Computed values

Crystal; Symmetry; Method; Remark; Result
ReTe2; P63/mmc; DFT-LDA; doubtful: it includes the strain energy of another functional's geometry; heat of formation 0.25 eV atom⁻¹
ordered Cd0.25Zn0.75S0.75Te0.25; P3m1; GGA-PBEsol; -; average volume per atom 22.7 A^3/atom